Calculated properties

[LDA] Ca2HgSi (calcium mercury silicide) (No. 225): G_VRH = 33.95 GPa, VRH-averaged elastic modulus E = 84.04 GPa, elastic tensor component C11 = 90.06 GPa, elastic tensor component C12 = 35.10 GPa, elastic tensor component C44 = 39.10 GPa, Poisson's ratio (Voigt–Reuss–Hill average) = 0.238
[MACE-MPA-0 (machine-learned potential)] Ce2O2Te (P-3m1): G_VRH = 46.81 GPa, VRH-averaged elastic modulus E = 117.2 GPa, elastic tensor component C11 = 123.6 GPa, elastic tensor component C12 = 43.41 GPa, elastic tensor component C13 = 56.36 GPa, elastic tensor component C33 = 155.7 GPa
[PET-MAD-S 1.6 (machine-learned potential)] intermetallic Zr2RuHg (No. 123): G_VRH = 21.39 GPa, VRH-averaged elastic modulus E = 60.51 GPa, elastic tensor component C11 = 184.8 GPa, elastic tensor component C12 = 83.78 GPa, elastic tensor component C13 = 93.94 GPa, elastic tensor component C33 = 151.5 GPa
[PBEsol] La2Bi2O4SeS (Pm): G_VRH = 22.01 GPa, VRH-averaged elastic modulus E = 60.50 GPa, maximum phonon frequency at Γ (simulation cell) = 441.0 cm^-1, enthalpy of mixing ΔH_mix from the P21/m end members LaBiO2Se and LaBiO2S = 3.065 meV per atom, Poisson's ratio (Voigt–Reuss–Hill average) = 0.374, v_L (polycrystal) = 3.908 km/s
[PET-MAD-S 1.6 (machine-learned potential)] InGa3As2Sb2 (Amm2): G_VRH = 30.62 GPa, VRH-averaged elastic modulus E = 76.99 GPa, Poisson's ratio (Voigt–Reuss–Hill average) = 0.257, Vickers hardness (empirical model) = 4.624 GPa, v_L (polycrystal) = 4.140 km/s, transverse acoustic velocity v_T in polycrystalline form = 2.367 km/s
[PET-OMat-S (machine-learned potential)] Ge3C (No. 44): G_VRH = 24.07 GPa, VRH-averaged elastic modulus E = 64.62 GPa, Poisson's ratio (Voigt–Reuss–Hill average) = 0.342, Vickers hardness (empirical model) = 3.635 GPa, v_L (polycrystal) = 4.348 km/s, transverse acoustic velocity v_T in polycrystalline form = 2.130 km/s
[PET-OMat-S (machine-learned potential)] InAlGa2PSb3 (No. 8): G_VRH = 27.11 GPa, VRH-averaged elastic modulus E = 68.48 GPa, maximum phonon frequency at Γ (simulation cell) = 345.8 cm^-1, enthalpy of mixing ΔH_mix from the R3m end members InGa3PSb3 and InAl3PSb3 = 0.792 meV per atom, Poisson's ratio (Voigt–Reuss–Hill average) = 0.263, Vickers hardness (empirical model) = 4.093 GPa
[r2SCAN] intermetallic VAu (No. 129) (remark: doubtful): G_VRH = 64.18 GPa, VRH-averaged elastic modulus E = 171.7 GPa, elastic tensor component C11 = 224.1 GPa, elastic tensor component C12 = 153.6 GPa, elastic tensor component C13 = 155.0 GPa, elastic tensor component C33 = 211.6 GPa
[PBEsol] Rb4AuHCl2 (No. 10): G_VRH = 7.02 GPa, VRH-averaged elastic modulus E = 17.96 GPa, Poisson's ratio (Voigt–Reuss–Hill average) = 0.279, v_L (polycrystal) = 2.511 km/s, transverse acoustic velocity v_T in polycrystalline form = 1.391 km/s
[MACE-MPA-0 (machine-learned potential)] BaOsRuO6 (barium osmium ruthenium oxide) (No. 149): G_VRH = 28.69 GPa, VRH-averaged elastic modulus E = 77.68 GPa, elastic tensor component C11 = 167.2 GPa, elastic tensor component C12 = 99.19 GPa, elastic tensor component C13 = 51.32 GPa, elastic tensor component C33 = 104.0 GPa
[MACE-MPA-0 (machine-learned potential)] NaLi2N (I-4m2): G_VRH = 15.65 GPa, VRH-averaged elastic modulus E = 39.65 GPa, Poisson's ratio (Voigt–Reuss–Hill average) = 0.267
[PET-OMAD-S (machine-learned potential)] intermetallic BaSrCd2Zn2 (No. 164): G_VRH = 13.22 GPa, VRH-averaged elastic modulus E = 34.95 GPa, elastic tensor component C11 = 61.54 GPa, elastic tensor component C12 = 26.12 GPa, elastic tensor component C13 = 24.88 GPa, elastic tensor component C33 = 34.49 GPa
[PET-MAD-S 1.6 (machine-learned potential)] Zr3HfN2 (Amm2): G_VRH = 76.39 GPa, VRH-averaged elastic modulus E = 198.1 GPa, Poisson's ratio (Voigt–Reuss–Hill average) = 0.297, v_L (polycrystal) = 5.625 km/s, transverse acoustic velocity v_T in polycrystalline form = 3.025 km/s, Debye temperature derived from elastic moduli = 399.7 K
[PET-OMAD-S (machine-learned potential)] Ag2Zn2In2Te3Se3 (No. 1): G_VRH = 16.78 GPa, VRH-averaged elastic modulus E = 45.14 GPa, maximum phonon frequency at Γ (simulation cell) = 214.0 cm^-1, enthalpy of mixing ΔH_mix from the Cm end members AgZnInTe3 and AgZnInSe3 = 8.900 meV per atom, Poisson's ratio (Voigt–Reuss–Hill average) = 0.345, v_L (polycrystal) = 3.485 km/s
[PET-MAD-S 1.6 (machine-learned potential)] SnGe3S8 (No. 1): G_VRH = 9.72 GPa, VRH-averaged elastic modulus E = 25.09 GPa, maximum phonon frequency at Γ (simulation cell) = 431.6 cm^-1, enthalpy of mixing ΔH_mix from the P21 end members SnS2 and GeS2 = -4.732 meV per atom, Poisson's ratio (Voigt–Reuss–Hill average) = 0.291, v_L (polycrystal) = 3.251 km/s
[PET-OMat-S (machine-learned potential)] Ti2IrNi3 (R-3m): G_VRH = 95.30 GPa, VRH-averaged elastic modulus E = 247.7 GPa, elastic tensor component C11 = 332.3 GPa, elastic tensor component C12 = 140.6 GPa, elastic tensor component C13 = 137.0 GPa, elastic tensor component C33 = 357.9 GPa
[HSE06] Sc3Ni2Zn (P4/mmm): G_VRH = 50.10 GPa, VRH-averaged elastic modulus E = 128.3 GPa, elastic tensor component C11 = 171.3 GPa, elastic tensor component C12 = 71.43 GPa, elastic tensor component C13 = 63.06 GPa, elastic tensor component C33 = 142.8 GPa
[PET-OMAD-S (machine-learned potential)] intermetallic Zr3Cd3Cu2 (No. 189) (remark: doubtful: it relaxed to a cell whose proportions differ from the given one's by over 8%): G_VRH = 34.99 GPa, VRH-averaged elastic modulus E = 93.63 GPa, elastic tensor component C11 = 154.2 GPa, elastic tensor component C12 = 66.83 GPa, elastic tensor component C13 = 86.98 GPa, elastic tensor component C33 = 97.13 GPa
[LDA] ZrIrP (zirconium iridium phosphide) (No. 216): G_VRH = 65.54 GPa, VRH-averaged elastic modulus E = 176.6 GPa, elastic tensor component C11 = 265.0 GPa, elastic tensor component C12 = 156.6 GPa, elastic tensor component C44 = 74.41 GPa
[PET-OMat-S (machine-learned potential)] Ni2MnCu (C2/c) (remark: not the ground state): G_VRH = 62.91 GPa, VRH-averaged elastic modulus E = 164.5 GPa, maximum phonon frequency at Γ (simulation cell) = 290.2 cm^-1, Poisson's ratio (Voigt–Reuss–Hill average) = 0.308, v_L (polycrystal) = 5.186 km/s, transverse acoustic velocity v_T in polycrystalline form = 2.734 km/s
[PET-OMAD-S (machine-learned potential)] intermetallic Al5Sn (No. 65): G_VRH = 15.65 GPa, VRH-averaged elastic modulus E = 43.62 GPa, Poisson's ratio (Voigt–Reuss–Hill average) = 0.394, v_L (polycrystal) = 4.773 km/s, transverse acoustic velocity v_T in polycrystalline form = 1.999 km/s, Debye temperature derived from elastic moduli = 257.2 K
[MACE-MPA-0 (machine-learned potential)] CrCuSe4 (chromium copper selenide) (No. 10): G_VRH = 19.28 GPa, VRH-averaged elastic modulus E = 49.28 GPa, maximum phonon frequency at Γ (simulation cell) = 228.4 cm^-1, Poisson's ratio (Voigt–Reuss–Hill average) = 0.278, v_L (polycrystal) = 3.394 km/s, transverse acoustic velocity v_T in polycrystalline form = 1.883 km/s
[PBEsol] AgAl3P2Se2 (No. 115): G_VRH = 27.37 GPa, VRH-averaged elastic modulus E = 72.99 GPa, elastic tensor component C11 = 121.8 GPa, elastic tensor component C12 = 35.92 GPa, elastic tensor component C13 = 59.52 GPa
[PET-OMat-S (machine-learned potential)] CdTl2SiSe4 (I-42m): G_VRH = 7.59 GPa, VRH-averaged elastic modulus E = 20.56 GPa, elastic tensor component C11 = 34.96 GPa, elastic tensor component C12 = 15.17 GPa, elastic tensor component C13 = 13.09 GPa, elastic tensor component C33 = 67.42 GPa
[r2SCAN] GeSn3O8 (No. 12): G_VRH = 106.9 GPa, VRH-averaged elastic modulus E = 275.3 GPa, Poisson's ratio (Voigt–Reuss–Hill average) = 0.287, v_L (polycrystal) = 7.281 km/s, transverse acoustic velocity v_T in polycrystalline form = 3.978 km/s
[PBEsol] Zn3Cd3Se2Te4 (P3m1): G_VRH = 16.51 GPa, VRH-averaged elastic modulus E = 44.28 GPa, elastic tensor component C11 = 65.95 GPa, elastic tensor component C12 = 35.72 GPa, elastic tensor component C13 = 31.53 GPa, elastic tensor component C33 = 91.64 GPa
[PET-OMAD-S (machine-learned potential)] CsCl-type YAu: G_VRH = 34.43 GPa, VRH-averaged elastic modulus E = 91.50 GPa, elastic tensor component C11 = 129.0 GPa, elastic tensor component C12 = 69.13 GPa, elastic tensor component C44 = 37.79 GPa, maximum phonon frequency at Γ (simulation cell) = 158.9 cm^-1
[PET-MAD-S 1.6+D3(BJ) (machine-learned potential)] MgCd2Hg3Te6 (magnesium cadmium mercury telluride) (No. 156): G_VRH = 10.36 GPa, VRH-averaged elastic modulus E = 28.62 GPa, elastic tensor component C11 = 59.05 GPa, elastic tensor component C12 = 33.13 GPa, elastic tensor component C13 = 28.92 GPa, elastic tensor component C33 = 62.23 GPa
[PBEsol] ScAl4N5 (I-4m2): G_VRH = 80.82 GPa, VRH-averaged elastic modulus E = 212.1 GPa, elastic tensor component C11 = 358.6 GPa, elastic tensor component C12 = 51.04 GPa, elastic tensor component C13 = 152.8 GPa
[MACE-MPA-0 (machine-learned potential)] Sc2LaBiO6 (scandium lanthanum bismuth oxide) (No. 9): G_VRH = 61.12 GPa, VRH-averaged elastic modulus E = 153.1 GPa, maximum phonon frequency at Γ (simulation cell) = 666.0 cm^-1, enthalpy of mixing ΔH_mix from the Cc end members ScBiO3 and ScLaO3 = 16.52 meV per atom, Poisson's ratio (Voigt–Reuss–Hill average) = 0.253, v_L (polycrystal) = 5.435 km/s
[MACE-MPA-0 (machine-learned potential)] Zr6In3C2As (No. 8): G_VRH = 51.80 GPa, VRH-averaged elastic modulus E = 133.8 GPa, maximum phonon frequency at Γ (simulation cell) = 422.0 cm^-1, enthalpy of mixing ΔH_mix from the R3m end members Zr2InAs and Zr2InC = 53.4 meV per atom, Poisson's ratio (Voigt–Reuss–Hill average) = 0.292, v_L (polycrystal) = 5.036 km/s
[PET-OMAD-S (machine-learned potential)] CaSi2 (P4332): G_VRH = 13.08 GPa, VRH-averaged elastic modulus E = 36.77 GPa, elastic tensor component C11 = 73.64 GPa, elastic tensor component C12 = 60.74 GPa, elastic tensor component C44 = 20.91 GPa, Poisson's ratio (Voigt–Reuss–Hill average) = 0.406